ABW-type CsAlSiO4; r²SCAN; square root of the per-axis mean-square displacement (MSD) of Cs at 0 K 0.048 angstrom; square root of the per-axis mean-square displacement (MSD) of Al at 0 K 0.044 angstrom; square root of the per-axis mean-square displacement (MSD) of Si at 0 K 0.042 angstrom; square root of the per-axis mean-square displacement (MSD) of O at 0 K 0.064 angstrom
Y3MgO [Pm-3m]; r²SCAN; square root of the per-axis mean-square displacement (MSD) of Y at 0 K 0.041 angstrom; square root of the per-axis mean-square displacement (MSD) of Mg at 0 K 0.058 angstrom; square root of the per-axis mean-square displacement (MSD) of O at 0 K 0.059 angstrom
Ga2VO4 [No. 74]; r2SCAN+U; square root of the per-axis mean-square displacement (MSD) of Ga at 0 K 0.036 angstrom; square root of the per-axis mean-square displacement (MSD) of V at 0 K 0.037 angstrom; square root of the per-axis mean-square displacement (MSD) of O at 0 K 0.051 angstrom
Ru2Ge3 [No. 60]; r²SCAN; square root of the per-axis mean-square displacement (MSD) of Ru at 0 K 0.031 angstrom; square root of the per-axis mean-square displacement (MSD) of Ge at 0 K 0.039 angstrom
GeTa2O6 [No. 9]; r²SCAN; square root of the per-axis mean-square displacement (MSD) of Ge at 0 K 0.042 angstrom; square root of the per-axis mean-square displacement (MSD) of Ta at 0 K 0.027 angstrom; square root of the per-axis mean-square displacement (MSD) of O at 0 K 0.056 angstrom
Y4FeGa12 [Im-3m]; r²SCAN; square root of the per-axis mean-square displacement (MSD) of Y at 0 K 0.039 angstrom; square root of the per-axis mean-square displacement (MSD) of Fe at 0 K 0.043 angstrom; square root of the per-axis mean-square displacement (MSD) of Ga at 0 K 0.045 angstrom
Ti3O5 [C2/m]; r2SCAN+U; square root of the per-axis mean-square displacement (MSD) of Ti at 0 K 0.039 angstrom; square root of the per-axis mean-square displacement (MSD) of O at 0 K 0.054 angstrom
SrGd2O4 [No. 62]; r²SCAN; square root of the per-axis mean-square displacement (MSD) of Sr at 0 K 0.041 angstrom; square root of the per-axis mean-square displacement (MSD) of Gd at 0 K 0.031 angstrom; square root of the per-axis mean-square displacement (MSD) of O at 0 K 0.059 angstrom
Y2ZnTiO6 [No. 146]; r²SCAN; square root of the per-axis mean-square displacement (MSD) of Y at 0 K 0.037 angstrom; square root of the per-axis mean-square displacement (MSD) of Zn at 0 K 0.042 angstrom; square root of the per-axis mean-square displacement (MSD) of Ti at 0 K 0.038 angstrom; square root of the per-axis mean-square displacement (MSD) of O at 0 K 0.056 angstrom
Cs3Fe2Br9 [No. 194]; r2SCAN+U+rVV10; square root of the per-axis mean-square displacement (MSD) of Cs at 0 K 0.051 angstrom; square root of the per-axis mean-square displacement (MSD) of Fe at 0 K 0.051 angstrom; square root of the per-axis mean-square displacement (MSD) of Br at 0 K 0.053 angstrom
Na3Y3(BO3)4 [No. 186]; r²SCAN; square root of the per-axis mean-square displacement (MSD) of Na at 0 K 0.068 angstrom; square root of the per-axis mean-square displacement (MSD) of Y at 0 K 0.036 angstrom; square root of the per-axis mean-square displacement (MSD) of B at 0 K 0.053 angstrom; square root of the per-axis mean-square displacement (MSD) of O at 0 K 0.062 angstrom
half-Heusler ScPdBi [F-43m]; r²SCAN; square root of the per-axis mean-square displacement (MSD) of Sc at 0 K 0.046 angstrom; square root of the per-axis mean-square displacement (MSD) of Pd at 0 K 0.038 angstrom; square root of the per-axis mean-square displacement (MSD) of Bi at 0 K 0.031 angstrom
SrAl2C2 [No. 164]; r²SCAN; square root of the per-axis mean-square displacement (MSD) of Sr at 0 K 0.039 angstrom; square root of the per-axis mean-square displacement (MSD) of Al at 0 K 0.045 angstrom; square root of the per-axis mean-square displacement (MSD) of C at 0 K 0.055 angstrom
YCu4Al8 [I4/mmm]; r²SCAN; square root of the per-axis mean-square displacement (MSD) of Y at 0 K 0.037 angstrom; square root of the per-axis mean-square displacement (MSD) of Cu at 0 K 0.044 angstrom; square root of the per-axis mean-square displacement (MSD) of Al at 0 K 0.052 angstrom
La4NiCo3O12 [P-1]; r2SCAN+U; square root of the per-axis mean-square displacement (MSD) of La at 0 K 0.033 angstrom; square root of the per-axis mean-square displacement (MSD) of Ni at 0 K 0.036 angstrom; square root of the per-axis mean-square displacement (MSD) of Co at 0 K 0.034 angstrom; square root of the per-axis mean-square displacement (MSD) of O at 0 K 0.058 angstrom
AgCuCdSiSe4 [No. 82]; r²SCAN; square root of the per-axis mean-square displacement (MSD) of Ag at 0 K 0.055 angstrom; square root of the per-axis mean-square displacement (MSD) of Cu at 0 K 0.056 angstrom; square root of the per-axis mean-square displacement (MSD) of Cd at 0 K 0.048 angstrom; square root of the per-axis mean-square displacement (MSD) of Si at 0 K 0.049 angstrom; square root of the per-axis mean-square displacement (MSD) of Se at 0 K 0.045 angstrom